Computed values

Within DFT-PBEsol, Mn2SSe in No. 187 (at 20 GPa) (remark: doubtful) is found to have a density of states within about 0.2 eV of the Fermi level of 0.360 states/eV per atom.

CuAl3 in No. 123 was studied in EAM (force field), where its volume equals 15.5 Å³ per atom.